First-principles data

DFT (r2SCAN) gives tetragonal Sc<sub>4</sub>VRu<sub>5</sub> (space group P4/mmm) a D(E) averaged from about 0.4 eV below to about 0.4 eV above E<sub>F</sub> of 0.619 states/eV per atom.

DFT-PBEsol gives a neutral Ru vacancy in TaNbRu4Co2 (space group P4/mmm) (32-atom cell) a D(E) averaged from about 0.4 eV below to about 0.4 eV above E<sub>F</sub> of 1.123 states/eV per atom.

DFT-PBEsol gives zirconium incorporated on the lanthanum sublattice (18-fold site) in hexagonal LaCo<sub>4</sub>B (space group P6/mmm) (1 out of 6) a D(E) averaged from about 0.4 eV below to about 0.4 eV above E<sub>F</sub> of 1.135 states/eV per atom, a DOS spin polarization near E<sub>F</sub> of -50.86 %, a total magnetic moment per cell of 18.66 Bohr magnetons and a maximum local spin moment of 1.546 Bohr magnetons.

hybrid DFT (HSE06) gives tetragonal Pd<sub>7</sub>GaAs<sub>2</sub>Te<sub>2</sub> (space group I4/mmm) a D(E) averaged from about 0.4 eV below to about 0.4 eV above E<sub>F</sub> of 0.255 states/eV per atom.

WC predicts that Mg2WPd9 (space group P4/mmm) has a D(E) averaged from about 0.4 eV below to about 0.4 eV above E<sub>F</sub> of 0.681 states/eV per atom.

hybrid DFT (HSE06) gives a neutral niobium vacancy in tetragonal ScNbPd<sub>6</sub> (space group P4/mmm) (cell size N<sub>atoms</sub> = 32) a D(E) averaged from about 0.4 eV below to about 0.4 eV above E<sub>F</sub> of 0.270 states/eV per atom.

r²SCAN+D3(BJ) predicts that neutral oxygen at an interstitial site in trigonal Mg<sub>6</sub>RhAg<sub>2</sub> (space group P-3m1) (cell size N<sub>atoms</sub> = 36) has a D(E) averaged from about 0.4 eV below to about 0.4 eV above E<sub>F</sub> of 0.334 states/eV per atom.

rMS-RPBEl predicts that Lu substituting for Y (17-fold site) in Y3Ag3Ga8 (space group C2/m) (1 in 6) has a D(E) averaged from about 0.4 eV below to about 0.4 eV above E<sub>F</sub> of 0.279 states/eV per atom.

DFT (r2SCAN) gives germanium incorporated on the silicon sublattice in tetragonal LaRu<sub>2</sub>Si<sub>2</sub>N (space group I4/mmm) (10% Ge substitution) a D(E) averaged from about 0.4 eV below to about 0.4 eV above E<sub>F</sub> of 0.335 states/eV per atom.

AM05 gives neutral antisite manganese on the tungsten sublattice in triclinic manganese tungsten oxide (space group P-1) (cell size N<sub>atoms</sub> = 36) a D(E) averaged from about 0.4 eV below to about 0.4 eV above E<sub>F</sub> of 0.211 states/eV per atom, a DOS spin polarization near E<sub>F</sub> of 10.17 %, a total magnetic moment per cell of 3.076 Bohr magnetons and a maximum local spin moment of 4.426 Bohr magnetons.

hybrid DFT (HSE06) gives a neutral Cu vacancy in NbVCu2Ge4 (space group P4mm) (32-atom cell) a D(E) averaged from about 0.4 eV below to about 0.4 eV above E<sub>F</sub> of 0.214 states/eV per atom.

hybrid DFT (HSE06) gives a neutral magnesium vacancy in D019 Mg<sub>3</sub>Y (cell size N<sub>atoms</sub> = 24) a D(E) averaged from about 0.4 eV below to about 0.4 eV above E<sub>F</sub> of 0.650 states/eV per atom.

DFT (LDA) gives Cd3Y3PtCu2 (space group P-62m) a D(E) averaged from about 0.4 eV below to about 0.4 eV above E<sub>F</sub> of 0.803 states/eV per atom.

DFT-PBEsol gives tetragonal InBi<sub>3</sub>Te<sub>4</sub> (space group I4/mmm) (remark: doubtful) a D(E) averaged from about 0.4 eV below to about 0.4 eV above E<sub>F</sub> of 0.502 states/eV per atom.

r²SCAN-L predicts that Zn substituting for Al (next to 5 Al, 8 Cu and 1 Zr) in ZrCu7Al5 (space group Cm) (1 in 10) has a D(E) averaged from about 0.4 eV below to about 0.4 eV above E<sub>F</sub> of 0.310 states/eV per atom.

hybrid DFT (HSE06) predicts that a neutral Cu vacancy (7-fold site) in Ca3Cu7Ga2 (space group C2/m) (36-atom cell) has a D(E) averaged from about 0.4 eV below to about 0.4 eV above E<sub>F</sub> of 0.377 states/eV per atom.

optB86b-vdW predicts that TiTaNi2Al4 (space group Pmm2) has a D(E) averaged from about 0.4 eV below to about 0.4 eV above E<sub>F</sub> of 0.730 states/eV per atom.

r²SCAN+SOC gives orthorhombic La<sub>4</sub>Ni<sub>3</sub>Sb<sub>8</sub> (space group Fmm2) a D(E) averaged from about 0.4 eV below to about 0.4 eV above E<sub>F</sub> of 0.553 states/eV per atom.

hybrid DFT (HSE06) gives silver incorporated on the magnesium sublattice (site 1 of 4) in tetragonal Mg<sub>9</sub>In<sub>2</sub>Sn (space group P4/mmm) (1 out of 36) a D(E) averaged from about 0.4 eV below to about 0.4 eV above E<sub>F</sub> of 0.350 states/eV per atom.

N12 predicts that niobium incorporated on the tantalum sublattice in a sheet of tantalum carbosulfide (1 out of 14) has a D(E) averaged from about 0.4 eV below to about 0.4 eV above E<sub>F</sub> of 0.275 states/eV per atom.

mBEEF gives cubic ZrIr<sub>7</sub> (space group Fm-3m) a D(E) averaged from about 0.4 eV below to about 0.4 eV above E<sub>F</sub> of 0.721 states/eV per atom.

hybrid DFT (HSE06) predicts that hexagonal Ti<sub>6</sub>CuGa<sub>2</sub> (space group P-62m) has a D(E) averaged from about 0.4 eV below to about 0.4 eV above E<sub>F</sub> of 0.722 states/eV per atom.

optB88-vdW predicts that triclinic Ca<sub>5</sub>Pt<sub>2</sub> (space group P-1) has a D(E) averaged from about 0.4 eV below to about 0.4 eV above E<sub>F</sub> of 0.538 states/eV per atom.

HSE12s predicts that trigonal NiCu<sub>5</sub>Al<sub>4</sub> (space group P3m1) (remark: doubtful: the cells may be in different spin or electronic states, so their differences needn't come from the stated change) has a D(E) averaged from about 0.4 eV below to about 0.4 eV above E<sub>F</sub> of 0.324 states/eV per atom.